Task: estimate the DFT-PBE result for a sheet of BiSb3Se6.
Answer: electron affinity 5.01 eV

Task: estimate the DFT-PBE result for a two-dimensional structure of GaInSSe (-1.5% biaxial strain in its plane).
Answer: electron affinity 4.47 eV